Computed values

* As2CdSi [I-42d], on the lattice of ZnSiAs2: PBE+D2 calculated band gap 1.2 eV; vs observed: unstrained As2CdSi (chalcopyrite, I-42d): band gap = 1.55 eV (at Γ)
* S3Se3Sn8Te2 [Pm], -1.5% uniaxial strain along [100]: HSE06@PBE (remark: doubtful: the k-points may have missed a band edge, or a crossing of bands) calculated band gap 0.7 eV
* ordered Hf0.5Ti0.5O2 [I41/amd], on the lattice of HfSiO4: PBE+D3(BJ)-ATM calculated band gap 4.0 eV; vs observed: Hf0.5Ti0.5O2 (orthorhombic, Pbcn): optical gap = 3.42 eV (film, annealed, indirect allowed transition, XPS Hf:Ti 0.38:0.62, optical absorption)
* AlCo2IrTi2 [Amm2], +1.5% biaxial strain in the (100) plane: vdW-DF-cx calculated band gap 0.0 eV
* ordered SnTe0.5Se0.5 [Pmc21], on the lattice of Ge2TeSe: DFT (LDA) (remark: doubtful: a control may not isolate what it is meant to, or may not be quite as described) calculated band gap 0.0 eV
* Pd2PtSi4Ti [Pm], +2.25% shear strain between [010] and [001]: DFT (PBE) calculated band gap 0.0 eV
* ordered Sb2Se1.5Te1.5, ultrathin sheet: DFT (PBEsol) calculated band gap 0.2 eV
* Fe3O6S [R3], at 10 GPa: DFT (r2SCAN) calculated band gap 0.0 eV
* CGeSn2 [P3m1]: vdW-DF calculated band gap 0.0 eV
* Cu2NiZn [P4/mmm], +3% uniaxial strain along [001], other dimensions held: DFT (r2SCAN) calculated band gap 0.0 eV
* Pb3Y [Pm-3m]: WC calculated band gap 0.0 eV; vs observed: band gap = 0 eV (L1_2, a metal, no gap)
* VOBr, sheet, -0.75% biaxial strain in its plane: hybrid DFT (HSE06) calculated band gap 2.4 eV
* Sc2Ni2SnTe [R3m], at 6 GPa: GW (G0W0@PBE) calculated band gap 0.5 eV
* GaIn2Se3 [C2/m]: HSE06@PBE calculated band gap 1.4 eV
* Nb5Si3 [P63/mcm], at 2 GPa: optB88-vdW calculated band gap 0.0 eV; vs observed: Nb5Si3 (I4/mcm) at ambient pressure: band gap = 0 eV (metallic, no gap)
* AsAuP2S7 [C2]: DFT (PBE) calculated band gap 0.9 eV
* SnSiO4 [C2/m]: hybrid DFT (HSE06) calculated band gap 4.1 eV
* Pd2Si [P-62m], at 5 GPa: DFT (PBE) calculated band gap 0.0 eV; vs observed: Pd2Si (P-62m) at ambient pressure: band gap = 0 eV (a metal, no gap)
* AlGaIn2O6 [R3]: PBE0@PBE calculated band gap 4.4 eV
* ScGaAl2N4 [P3m1]: DFT (PBE) calculated band gap 2.8 eV
* ReS8V2W [P-6m2], +1.5% shear strain between [1-100] and [0001]: PBE+D3(BJ) calculated band gap 0.0 eV
* AlBN2 [P-4m2], -3.6% biaxial strain in the (001) plane: HSE06@PBE calculated band gap 4.4 eV
* Bi12LaOs4 [Im-3]: AM05 calculated band gap 0.0 eV
* ordered GaAs0.5Sb0.5 [P-4m2], at 2 GPa: hybrid DFT (HSE06) calculated band gap 0.8 eV; vs observed: GaAs0.5Sb0.5 (alloy, F-43m) at ambient pressure: band gap = 0.81 eV